formula & space group & system & theory & remark & effective mass of electrons [m_0] & experimental value \\
\hline
Pb$_{2}$ScBiSn$_{2}$O$_{9}$ & Cmmm & - & MS2 & - & 0.40 & - \\
Mg$_{2}$TaN$_{3}$ & C2/c & uniaxial strain ∥ [010]: +1.5%, transverse dimensions constant & DFT-LDA & - & 0.58 & - \\
TlIBr$_{6}$ & P-1 & - & r2SCAN meta-GGA & doubtful & 0.93 & - \\
CsMg$_{3}$ZnSbAs$_{2}$ & Pmm2 & - & r2SCAN meta-GGA & - & 0.19 & - \\
MgPb2ZnTe4 & R3m & - & r2SCAN meta-GGA & - & 0.67 & - \\
HCl & Pnma & - & HSE06+D3 & - & 0.49 & - \\
CsHg$_{2}$GaTe$_{4}$ & I222 & - & HSE06 hybrid DFT & - & 0.25 & - \\
Al$_{4}$SbAs$_{3}$ & Amm2 & - & PBEsol+D3(BJ) & doubtful & 0.14 & - \\
BaSr2S3 & C2/m & - & PBEsol+SOC & doubtful & 0.41 & - \\
C$_{10}$H$_{4}$Br$_{4}$N$_{2}$ & Cc & - & DFT-LDA & - & 3.40 & - \\
CdAuF$_{5}$ & P-1 & -2.25% biaxial (001) strain at constant perpendicular cell length & HSE06 hybrid DFT & - & 2.30 & - \\
GeBr$_{4}$ & I-42m & under an applied pressure of 3 GPa & HSE06+D3 & - & 0.85 & - \\
Na2SrSe2 & P-3m1 & +1% biaxial strain in the (11-20) plane & DFT (PBEsol) & - & 0.21 & - \\
LiZnInSe$_{3}$ & Cm & - & DFT (PBEsol) & - & 0.15 & - \\
tetragonal perovskite SrHfO$_{3}$ & - & uniaxially strained by -0.75% along [110] & r2SCAN meta-GGA & - & 0.62 & - \\
KPF$_{6}$ & R-3 & - & HSE06 hybrid DFT & - & 0.59 & - \\
Ruddlesden–Popper Ba$_{3}$Hf$_{2}$S$_{7}$ & I4/mmm & - & DFT (PBEsol) & - & 0.23 & - \\
C$_{4}$H$_{16}$Cl$_{6}$N$_{2}$Pt & Immm & uniaxially strained by -1.6% along [100] & r²SCAN+rVV10 & doubtful & 1.53 & - \\
urea phase IV (CH$_{4}$N$_{2}$O) & - & under an applied pressure of 2 GPa & r²SCAN+D3(BJ) & - & 1.60 & - \\
Ba$_{4}$SnGe$_{3}$O$_{12}$ & P1 & +2% biaxial (001) strain at constant perpendicular cell length & r2SCAN meta-GGA & - & 0.54 & - \\
B2 MgO & - & under an applied pressure of 12 GPa & WC & - & 0.30 & - \\
C4H6O2 & Fdd2 & - & rVV10 & - & 1.67 & - \\
LiVSe$_{2}$ & R3m & +1.5% biaxial (0001) strain at constant perpendicular cell length & mBJ & - & 0.93 & - \\
Mg$_{2}$SeS & P-4m2 & - & mBEEF & - & 0.30 & - \\
α-HgS & - & under an applied pressure of 1.5 GPa & rev-vdW-DF2 & - & 0.75 & HgS (sphalerite, F-43m) at ambient pressure: electron mass = 0.045 m_e \\
Sr2BiSbO6 & C2/m & - & DFT (PBEsol) & - & 0.44 & - \\
CsRbWO4 & I-4 & - & r2SCAN meta-GGA & - & 0.65 & - \\
CaRuO$_{4}$ & I4$_{1}$/amd & biaxial ε$_{∥}$ = -2%, (001) plane & DFT (PBEsol) & doubtful & 3.05 & - \\
C$_{9}$H$_{10}$N$_{2}$ & P2$_{1}$ & - & SCAN+rVV10 & - & 1.31 & - \\
Cs$_{2}$HfBr$_{5}$I & I4mm & - & rev-vdW-DF2 & doubtful & 1.36 & - \\
C13H10N4Te5 & C2 & +1.5% biaxial strain in the (010) plane, other dimensions held & rVV10 & doubtful & 4.50 & - \\
In$_{3}$AlP$_{3}$As & Cm & - & r2SCAN meta-GGA & - & 0.10 & - \\